DFT results

r2SCAN meta-GGA run on Si-I, interstitial F atom (F_i), charge +1, C2 symmetry, atom: the defect's F, with 2 Si as neighbours finished: largest principal self-force constant with all other atoms frozen = 21.3 eV/Å², on-site IFC (intermediate axis, other atoms fixed) = 0.96 eV/Å², smallest eigenvalue of the on-site force-constant matrix with all other atoms held fixed = 0.79 eV/Å²
r2SCAN meta-GGA run on beta-Si3N4, H–H complex (H_i–H_i), charge 0, C3h symmetry, atom: the other of the defect's two H, with 1 H as neighbours finished: largest principal self-force constant with all other atoms frozen = 37.0 eV/Å², on-site IFC (intermediate axis, other atoms fixed) = 1.24 eV/Å², smallest eigenvalue of the on-site force-constant matrix with all other atoms held fixed = 1.22 eV/Å², decrease in harmonic zero-point energy on replacing hydrogen with deuterium = 59 meV